Computed values

Crystal & Symmetry & Method & Remark & E_form [eV atom⁻¹] \\
\hline
ordered ReS1.5Te0.5 & P3m1, No. 156 & r2SCAN meta-GGA & doubtful: it includes the strain energy of another functional's geometry & -0.2 \\